First-principles data

gaseous RuCl3(NH2) (name: amidotrichlororuthenium) was studied in ωB97M-V//ωB97X-D3(BJ) (remark: a ground state's spin is unsure), where its weight of Ru-centered 4d orbitals in the relaxed anion's excess-electron orbital equals 82 %, its weight of Ru-centered 5s orbitals in the relaxed anion's excess-electron orbital equals 10 %, its weight of Cl-centered 3p orbitals in the relaxed anion's excess-electron orbital equals 5 % and its √⟨r²⟩ of the excess-electron orbital at the anion's equilibrium structure equals 1.2 Å.

Within ωB97M-V//ωB97X-D3(BJ), gaseous Ru(EtCp)Me(CO) (name: carbonyl(ethylcyclopentadienyl)(methyl)ruthenium) is found to have a weight of Ru-centered 4d orbitals in the relaxed anion's excess-electron orbital of 58 %, a weight of C-centered 2p orbitals in the relaxed anion's excess-electron orbital of 30 % and a √⟨r²⟩ of the excess-electron orbital at the anion's equilibrium structure of 1.8 Å.

gaseous RuH2Cl2 (name: dichlorodihydridoruthenium) was studied in ωB97M-V//ωB97X-D3(BJ), where its weight of Ru-centered 4d orbitals in the relaxed anion's excess-electron orbital equals 79 %, its weight of Cl-centered 3p orbitals in the relaxed anion's excess-electron orbital equals 20 % and its √⟨r²⟩ of the excess-electron orbital at the anion's equilibrium structure equals 1.5 Å.

gaseous RuO3F2 (name: difluorotrioxoruthenium) was studied in ωB97M-V//ωB97X-D3(BJ) (remark: spin-contaminated), where its weight of Ru-centered 4d orbitals in the relaxed anion's excess-electron orbital equals 54 %, its weight of O-centered 2p orbitals in the relaxed anion's excess-electron orbital equals 32 %, its weight of F-centered 2p orbitals in the relaxed anion's excess-electron orbital equals 13 % and its √⟨r²⟩ of the excess-electron orbital at the anion's equilibrium structure equals 1.4 Å.

gaseous Ru(acac)(CO) (name: (acetylacetonato)(carbonyl)ruthenium) was studied in ωB97M-V//ωB97X-D3(BJ) (remark: a ground state's spin is unsure), where its weight of Ru-centered 4d orbitals in the relaxed anion's excess-electron orbital equals 49 %, its weight of Ru-centered 5s orbitals in the relaxed anion's excess-electron orbital equals 29 %, its weight of O-centered 2p orbitals in the relaxed anion's excess-electron orbital equals 8 %, its weight of C-centered 2p orbitals in the relaxed anion's excess-electron orbital equals 5 %, its weight of the relaxed anion's excess-electron orbital outside the span of the occupied free-atom shells equals 5 % and its √⟨r²⟩ of the excess-electron orbital at the anion's equilibrium structure equals 1.7 Å.

Within ωB97M-V//ωB97X-D3(BJ), gaseous RuCl(CO) (name: carbonylchlororuthenium) is found to have a weight of Ru-centered 4d orbitals in the relaxed anion's excess-electron orbital of 100 % and a √⟨r²⟩ of the excess-electron orbital at the anion's equilibrium structure of 1.1 Å.

Within ωB97M-V//ωB97X-D3(BJ), gaseous RuO2H2 (name: dihydridodioxoruthenium) is found to have a weight of Ru-centered 4d orbitals in the relaxed anion's excess-electron orbital of 50 %, a weight of O-centered 2p orbitals in the relaxed anion's excess-electron orbital of 48 % and a √⟨r²⟩ of the excess-electron orbital at the anion's equilibrium structure of 1.4 Å.

Within ωB97M-V//ωB97X-D3(BJ), gaseous RuI2(CO)3 (name: tricarbonyldiiodoruthenium) is found to have a weight of Ru-centered 4d orbitals in the relaxed anion's excess-electron orbital of 43 %, a weight of I-centered 5p orbitals in the relaxed anion's excess-electron orbital of 15 %, a weight of C-centered 2p orbitals in the relaxed anion's excess-electron orbital of 14 %, a weight of C-centered 2s orbitals in the relaxed anion's excess-electron orbital of 13 %, a weight of O-centered 2p orbitals in the relaxed anion's excess-electron orbital of 6 % and a weight of the relaxed anion's excess-electron orbital outside the span of the occupied free-atom shells of 6 %.